Calculated properties

r2SCAN (VASP) run on tetragonal NiZn (remark: not checked against measurements) finished: total Fermi surface area, summed over both spins = 31.0 Å⁻², average carrier speed at the Fermi level = 8.35 ×10⁵ m/s, N(EF) = 0.271 states/(eV atom)
DFT-HSE06 run on Mo1 Pt1 (Pmma) (remark: not checked against measurements) finished: total Fermi surface area, summed over both spins = 27.6 Å⁻², average carrier speed at the Fermi level = 7.27 ×10⁵ m/s, N(EF) = 0.382 states/(eV atom)
DFT-r2SCAN run on alpha-NbPd3 (remark: not checked against measurements) finished: total Fermi surface area, summed over both spins = 22.8 Å⁻², average carrier speed at the Fermi level = 5.59 ×10⁵ m/s, N(EF) = 0.455 states/(eV atom)
TASK run on face-centered cubic elemental rhodium (remark: not checked against measurements) finished: total Fermi surface area, summed over both spins = 96.3 Å⁻², average carrier speed at the Fermi level = 7.27 ×10⁵ m/s, N(EF) = 1.20 states/(eV atom)
r2SCAN with spin–orbit coupling run on Cu3Au-type HfRh3 (remark: not checked against measurements) finished: total Fermi surface area, summed over both spins = 40.8 Å⁻², average carrier speed at the Fermi level = 5.60 ×10⁵ m/s, N(EF) = 0.804 states/(eV atom)
DFT-r2SCAN run on Au2 Si2 Y1 (I4/mmm) (remark: not checked against measurements) finished: total Fermi surface area, summed over both spins = 17.8 Å⁻², average carrier speed at the Fermi level = 8.82 ×10⁵ m/s, N(EF) = 0.246 states/(eV atom)
DFT-PBEsol run on half-Heusler MgNiBi (F-43m) (remark: not checked against measurements) finished: total Fermi surface area, summed over both spins = 27.1 Å⁻², average carrier speed at the Fermi level = 7.31 ×10⁵ m/s, N(EF) = 0.477 states/(eV atom)
DFT-r2SCAN run on β-MoB (Cmcm) (remark: not checked against measurements) finished: total Fermi surface area, summed over both spins = 42.0 Å⁻², average carrier speed at the Fermi level = 7.01 ×10⁵ m/s, N(EF) = 0.426 states/(eV atom)
DFT-HSE06 run on B1 Lu1 Ni4 (P6/mmm) (remark: not checked against measurements; this method has a lower state, which isn't used) finished: total Fermi surface area, summed over both spins = 18.8 Å⁻², average carrier speed at the Fermi level = 6.22 ×10⁵ m/s, N(EF) = 0.240 states/(eV atom)
DFT-PBEsol run on Ni2In3 (P-3m1) (remark: not checked against measurements) finished: total Fermi surface area, summed over both spins = 21.7 Å⁻², average carrier speed at the Fermi level = 7.68 ×10⁵ m/s, N(EF) = 0.332 states/(eV atom)
DFT-r2SCAN run on fluorite-type AuGa2 (remark: not checked against measurements) finished: total Fermi surface area, summed over both spins = 29.1 Å⁻², average carrier speed at the Fermi level = 12.9 ×10⁵ m/s, N(EF) = 0.288 states/(eV atom)
DFT-r2SCAN run on Hf2PbC (P63/mmc) (remark: not checked against measurements) finished: total Fermi surface area, summed over both spins = 23.1 Å⁻², average carrier speed at the Fermi level = 7.70 ×10⁵ m/s, N(EF) = 0.369 states/(eV atom)